Computed values

Task: estimate the r2SCAN+rVV10 result for YCBr (C2/m).
Answer: density ρ 4.67 g/cm^3, cohesive energy E_c 5.82 eV/atom and density of states at the Fermi level 0.243 per eV per atom

Task: estimate the r2SCAN result for Ti2Ni2Be15 (R-3m, rhombohedral).
Answer: density ρ 3.37 g/cm^3, decomposition energy (negative if stable) 19 meV per atom, cohesive energy E_c 4.24 eV/atom and density of states at the Fermi level 0.32 per eV per atom

Task: estimate the r2SCAN+U result for EuCr2O4 (P2/c, monoclinic).
Answer: density ρ 6.10 g/cm^3 and decomposition energy (negative if stable) 31 meV per atom

Q: What does PBE give for Cs5GdO3Te (Cm, monoclinic)?
A: The density ρ is 4.28 g/cm^3, the decomposition energy (negative if stable) is 81 meV per atom and the cohesive energy E_c is 3.46 eV/atom.